Computed values

[r2SCAN+rVV10//rev-vdW-DF2] CH3CH2OH adsorbed on Ru(0001) (remark: the same calculation in rev-vdW-DF2 missed its lab check on binding energies): harmonic free energy of adsorption at 10 Pa (200 °C) = 0.18 eV, harmonic free energy of adsorption at 10 Pa (300 °C) = 0.42 eV, harmonic free energy of adsorption at 10 Pa (400 °C) = 0.66 eV